| Crystal | Space group | System | experimental value | Theory | E_vac − E_F [eV] |
|---|---|---|---|---|---|
| Mg2Eu | - | (10-10) film, about 11 Å thick, with Y for the outermost Eu | - | DFT-HSE06 | 3.30 |
| (110) tetragonal YSi2 surface | - | 5.5 Å thick layer | YSi2 (phase not stated): work function = 3.26 eV | DFT-PBEsol | 3.92 |
| (10-10) BaZn surface | P63/mmc, hexagonal | 12.0 Å thick layer | - | DFT-PBEsol | 2.59 |
| (001) SrLaAu3 surface | Cmcm, orthorhombic | 9.1 Å thick layer | - | WC | 2.69 |
| (10-10) Pd6Sn2Si surface | P-62m, hexagonal | 18.0 Å thick layer | - | DFT-HSE06 | 4.56 |
| Nb4W3Mo4 | - | (110) surface slab, approximately 9 Å thick, indexed in the ordered unit cell, with Ta on the outermost W sites | - | DFT-HSE06 | 4.25 |
| (110) MgYPt2 surface | Fm-3m, cubic | 4.7 Å thick layer | - | mBEEF | 3.34 |
| Y3GeTe2 | C2/m | (010) surface, 12.7 Å film | - | DFT-r2SCAN | 3.35 |